DFT results

When C₆H₆N₂OSe₂ (P2₁) is calculated with rVV10, the frequency of the lowest Γ-point optical mode (negative values denote imaginary frequencies) is 37.97 cm-1.
We ran r2SCAN+rVV10 on SnPtS₃Te (P3m1) (uniaxially strained by -1.6% along [112̄0]) and found that its strain averaged over the two transverse directions is 0.609 %.
We ran hybrid DFT (HSE06) on Ti₂SiGeO₈ (I4̄m2) and found that its volumetric mass density is 4.492 g/cm3, its average nearest-neighbor distance ⟨d_NN⟩ is 1.722 Å, its a-axis length is 6.290 Å, its unit-cell parameter c is 6.062 Å and its average Ti-site bond length (8 nearest neighbors) is 2.103 Å.
We ran DFT (r2SCAN) on PdAu₃Ga₆ (P3m1) and found that its formation energy per atom is -0.29 eV/atom.
We ran MACE-MPA-0 (machine-learned potential) on V₆GaFe (Pm3̄) and found that its formation energy per atom is -0.16 eV/atom.
When Mg2Sc3GaO8 (R-3m) is calculated with SevenNet-0 (machine-learned potential), the frequency of the lowest Γ-point optical mode (negative values denote imaginary frequencies) is 116.1 cm-1.
We ran SevenNet-l3i5 (machine-learned potential) on YAlCO (R-3m) (-1.6% uniaxial strain along [11-20]) and found that its strain energy E_s is 2.565 meV/atom and its stress along the uniaxial loading direction (positive for tension) is -3.818 GPa.
When Ba₂IrRhBi₂F₂ (P4̄m2) is calculated with PET-MAD-S 1.6 (machine-learned potential), the formation energy per atom is -1.82 eV/atom.
We ran DFT (r2SCAN) on Sr₂PdPtAu₂Al₄ (Amm2) (keeping the Ca₂PdPtAu₂Al₄ lattice) and found that its average nearest-neighbor distance ⟨d_NN⟩ is 2.642 Å and its average Sr-site bond length (16 nearest neighbors) is 3.386 Å.
We ran PET-OMAD-S (machine-learned potential) on Ga₂GeTe₄ (I4̄m2) and found that its frequency of the lowest Γ-point optical mode (negative values denote imaginary frequencies) is -66.81 cm-1.
When Ag₂CdSiS₄ (Pmn2₁) is calculated with DFT (PBEsol), the directionally averaged hole effective mass (harmonic mean) is 0.844 m_0.
We ran r2SCAN+SOC on MgNi₂Ga (Fm3̄m) and found that its D(E) averaged from about 0.2 eV below to about 0.2 eV above E_F is 0.586 states/eV per atom.
When WTiS4 (Cm) is calculated with TASK, the D(E) averaged from about 0.2 eV below to about 0.2 eV above E_F is 0.384 states/eV per atom.
When HfSi₂C₃ (P3m1) is calculated with r2SCAN+rVV10, the cell volume per atom is 11.5 A^3/atom.
When CaFeCoSiGe (P4mm) is calculated with vdW-DF2, the formation energy per atom is -0.39 eV/atom.
When NaLaTl₂I₆ (R3) is calculated with PET-OMat-S (machine-learned potential), the cell volume per atom is 47.3 A^3/atom.